Computed values

We ran PET-OMAD-S (machine-learned potential) on ScPt2Au in P4/mmm and found that its stiffness matrix element C44 is 99.03 GPa, its ν_H is 0.304, its longitudinal sound velocity v_l (polycrystalline) is 4.240 km/s, its transverse wave speed c_T in a polycrystalline solid is 2.250 km/s and its Debye characteristic temperature from elastic data is 297.1 K. When Ga6AsBi5 in R3 is calculated with PET-OMAD-S (machine-learned potential), the stiffness matrix element C44 is 16.75 GPa, the ν_H is 0.295, the longitudinal sound velocity v_l (polycrystalline) is 3.110 km/s, the transverse wave speed c_T in a polycrystalline solid is 1.677 km/s and the Debye characteristic temperature from elastic data is 179.4 K. We ran optB88-vdW on 4H-Ge and found that its stiffness matrix element C44 is 35.33 GPa, its ν_H is 0.203, its empirically estimated Vickers hardness is 6.165 GPa, its longitudinal sound velocity v_l (polycrystalline) is 4.696 km/s, its transverse wave speed c_T in a polycrystalline solid is 2.868 km/s and its Debye characteristic temperature from elastic data is 325.5 K. In experiments on Ge (Fd-3m), the microindentation hardness is 7.8 GPa, the longitudinal speed of sound is 5400 m/s, or 5.4 km/s (low frequency) and the Debye temperature is 362 K (value at 0 K). In experiments on Ge (cubic, Fd-3m), the Poisson's ratio is 0.278 and the transverse speed of sound is 3.207 km/s (0 K). We ran PET-OMat-S (machine-learned potential) on SnPb4S3Se2 in I4/mmm and found that its stiffness matrix element C44 is 13.44 GPa, its ν_H is 0.286, its longitudinal sound velocity v_l (polycrystalline) is 3.348 km/s, its transverse wave speed c_T in a polycrystalline solid is 1.833 km/s and its Debye characteristic temperature from elastic data is 200.7 K. When Sr4CaCd in P4/mmm is calculated with PET-OMAD-S (machine-learned potential), the stiffness matrix element C44 is 13.07 GPa, the ν_H is 0.235, the longitudinal sound velocity v_l (polycrystalline) is 3.000 km/s, the transverse wave speed c_T in a polycrystalline solid is 1.766 km/s and the Debye characteristic temperature from elastic data is 166.2 K. When MgPb3Sn2Se6 in P3m1 is calculated with PET-OMat-S (machine-learned potential), the stiffness matrix element C44 is 35.67 GPa, the ν_H is 0.293, the longitudinal sound velocity v_l (polycrystalline) is 3.382 km/s, the transverse wave speed c_T in a polycrystalline solid is 1.829 km/s and the Debye characteristic temperature from elastic data is 200.8 K. When CsCuF3 in P4/mbm is calculated with MACE-MPA-0 (machine-learned potential), the stiffness matrix element C44 is 16.32 GPa, the ν_H is 0.210, the longitudinal sound velocity v_l (polycrystalline) is 3.083 km/s, the transverse wave speed c_T in a polycrystalline solid is 1.869 km/s and the Debye characteristic temperature from elastic data is 233.7 K. We ran MACE-MPA-0 (machine-learned potential) on BaMnAl6 in P4/mmm and found that its stiffness matrix element C44 is 28.24 GPa, its ν_H is 0.284, its longitudinal sound velocity v_l (polycrystalline) is 5.539 km/s, its transverse wave speed c_T in a polycrystalline solid is 3.042 km/s and its Debye characteristic temperature from elastic data is 367.2 K. When BaZn2Si in R3m is calculated with MACE-MPA-0 (machine-learned potential), the stiffness matrix element C44 is 27.17 GPa, the ν_H is 0.265, the longitudinal sound velocity v_l (polycrystalline) is 3.776 km/s, the transverse wave speed c_T in a polycrystalline solid is 2.134 km/s and the Debye characteristic temperature from elastic data is 243.3 K. We ran SevenNet-0 (machine-learned potential) on MgSnCl6 in R-3 and found that its stiffness matrix element C44 is 20.34 GPa, its ν_H is 0.180, its longitudinal sound velocity v_l (polycrystalline) is 3.776 km/s, its transverse wave speed c_T in a polycrystalline solid is 2.358 km/s and its Debye characteristic temperature from elastic data is 263.5 K. We ran Stillinger-Weber (force field) on Hg3S2Se in P63mc and found that its stiffness matrix element C44 is 20.01 GPa, its ν_H is 0.341, its longitudinal sound velocity v_l (polycrystalline) is 3.410 km/s, its transverse wave speed c_T in a polycrystalline solid is 1.676 km/s and its Debye characteristic temperature from elastic data is 189.0 K. When Rb2K2HgP2 in R-3m is calculated with PET-OMat-S (machine-learned potential), the stiffness matrix element C44 is 5.23 GPa, the ν_H is 0.289, the longitudinal sound velocity v_l (polycrystalline) is 2.795 km/s, the transverse wave speed c_T in a polycrystalline solid is 1.522 km/s and the Debye characteristic temperature from elastic data is 149.1 K. We ran PET-OMat-S (machine-learned potential) on Ta2Ru5Co in P4/mmm and found that its stiffness matrix element C44 is 153.0 GPa, its ν_H is 0.325, its longitudinal sound velocity v_l (polycrystalline) is 5.473 km/s, its transverse wave speed c_T in a polycrystalline solid is 2.789 km/s and its Debye characteristic temperature from elastic data is 382.6 K. When KSmS2 in R-3m is calculated with MACE-MPA-0 (machine-learned potential), the stiffness matrix element C44 is 22.16 GPa, the ν_H is 0.232, the longitudinal sound velocity v_l (polycrystalline) is 4.278 km/s, the transverse wave speed c_T in a polycrystalline solid is 2.529 km/s and the Debye characteristic temperature from elastic data is 276.3 K. When NiAuAl4 in P3m1 is calculated with PET-OMat-S (machine-learned potential), the stiffness matrix element C44 is 44.08 GPa, the ν_H is 0.361, the longitudinal sound velocity v_l (polycrystalline) is 4.788 km/s, the transverse wave speed c_T in a polycrystalline solid is 2.234 km/s and the Debye characteristic temperature from elastic data is 301.3 K. When La3HfN2 in I4/mmm is calculated with PET-OMat-S (machine-learned potential), the stiffness matrix element C44 is 37.04 GPa, the ν_H is 0.290, the longitudinal sound velocity v_l (polycrystalline) is 4.173 km/s, the transverse wave speed c_T in a polycrystalline solid is 2.270 km/s and the Debye characteristic temperature from elastic data is 267.8 K.